DFT results

[r2SCAN+U+rVV10] Mn3YCs2Cl12 (No. 166): average volume per atom = 30.5 Å³ per atom
[HSE06] C19H14FNO2 (P-1): computed min. direct gap = 3.32 eV, computed band gap including spin-orbit coupling = 3.28 eV
[r2SCAN] RhRuPuLi (No. 216): CIELAB lightness L* = 81, CIELAB a* = -1, b* value = 1, CIELAB chroma = 2
[r2SCAN+U shifted to the HSE06 gap] MoCrGa2O6 (No. 15): n(0) = 2.06, optical dielectric constant = 4.23, refractive index n (λ = 589 nm) = 2.12, long-wavelength Δn = 0.082, optical anisotropy Δn (589 nm) = 0.091, Abbe number Vd = 23
[r2SCAN] Y2GaAl (P21/m): relative change in magnetic moment per unit volumetric strain, (dM/M)/(dV/V) = -0.44, bulk modulus B = 68.0 GPa
[r2SCAN] Al2Pd (No. 225): unscreened Drude plasma frequency ħω_p = 8.53 eV, energy of the lowest plasmon mode = 2.85 eV, width of the transparency window above the plasmon = 0.00 eV, plasmonic figure of merit −ε′/ε″ at 633 nm = 5.1, solar absorptance at zero transmittance = 17 %, luminous transmittance T_lum for a 10 nm thin film = 60 %
[r2SCAN] Sr2IrSn6 (Amm2): ε″ (interband, 3 eV) = 11, ε″ (interband, 5 eV) = 7.4
[r2SCAN] TlV2O13I3 (No. 46): Tl 6s orbital occupancy per atom = 1.9, Tl 6s-band center vs. VBM (occupied states) = -2.27 eV, Tl 6p orbital occupancy per atom = 0.4, Tl 6p-band center vs. VBM (occupied states) = -2.85 eV, V 3d orbital occupancy per atom = 2.9, V 3d-band center vs. VBM (occupied states) = -3.55 eV